DFT results

According to SevenNet-l3i5 (machine-learned potential), Fe₂Si₈As₃P₅ [P1] has a K_0 of 97 GPa.
At the DFT-HSE06 level, BaAs₃ [C2/m] shows a K_0 of 38 GPa.
At the PET-OMat-S (machine-learned potential) level, HfFe₄Ge₆ [I4̄2m] shows a K_0 of 149 GPa.
At the PET-OMAD-S (machine-learned potential) level, Ag₄Cd₂SnGeS₈ [Pm] shows a K_0 of 59 GPa.
According to MACE-MPA-0 (machine-learned potential), Sr4Te3Se5 [P1] has a K_0 of 29 GPa.
At the PET-MAD-S 1.6 (machine-learned potential) level, ordered Cd₀.₆Zn₀.₄Se [Cm] shows a K_0 of 52 GPa.
At the PET-OMat-S+D3(BJ) (machine-learned potential) level, Rb₂AgRhCl₆ [P3̄m1] shows a K_0 of 14 GPa.
According to DFT-PBEsol, Co₂NiPtCu₆ [Pm] has a K_0 of 198 GPa.
At the PET-OMat-S (machine-learned potential) level, Ca₂Pd₃Ag [R3̄m] shows a K_0 of 84 GPa.
According to DFT-PBEsol, WNi₈ [I4/mmm] has a K_0 of 247 GPa.
At the DFT-r2SCAN level, IrRuRh₃Pt₂ [Cm] shows a K_0 of 300 GPa.
At the PET-OMAD-S (machine-learned potential) level, TaNb₂Si₂ [P4/mbm] shows a K_0 of 183 GPa.
At the DFT-PBEsol level, In2SbSe [C2/m] shows a K_0 of 59 GPa.
According to DFT-PBEsol, CaLa₂Ag₅Au [Amm2] has a K_0 of 58 GPa.
According to PET-OMat-S (machine-learned potential), Sc₄SbTeS₃ [Cm] has a K_0 of 60 GPa.
According to DFT-PBEsol, Ag₂BiInS₄ [Pmn2₁] (remark: doubtful: it relaxed to a cell whose proportions differ from the given one's by over 8%) has a K_0 of 53 GPa.